DFT results

KZnPO4 (potassium zinc phosphate) (P2_1) by r2SCAN -> heat of formation -2.32 eV/atom
Sc4RuCu3 (Im-3m) by r2SCAN -> heat of formation -0.36 eV/atom
HfTa2Se6 (hafnium tantalum selenide) (C2/m) by rev-vdW-DF2 -> heat of formation -0.96 eV/atom
Cr3Al intermetallic (Pm-3n) by r2SCAN -> heat of formation 0.01 eV/atom
Co6Sn2B (cobalt tin boride) (Fm-3m) by r2SCAN -> heat of formation 0.09 eV/atom
ZnRuO4 (zinc ruthenium oxide) (P2_1/c) by r2SCAN -> heat of formation -1.09 eV/atom
Y5Ru2O12 (yttrium ruthenium oxide) (C2/m) by r2SCAN -> heat of formation -3.01 eV/atom
tau-boride Hf2Ni21B6 by r2SCAN -> heat of formation -0.38 eV/atom
Na6Pb3P4S16 (R3m) by r2SCAN -> heat of formation -0.84 eV/atom
TbBiV2O8 (I-4m2) by HSE06 -> heat of formation -2.56 eV/atom
ZnBe2Te3 (zinc beryllium telluride) (Imm2) by r2SCAN -> heat of formation -0.49 eV/atom
YCuW2O8 (yttrium copper tungsten oxide) (P2/c) by HSEsol -> heat of formation -2.35 eV/atom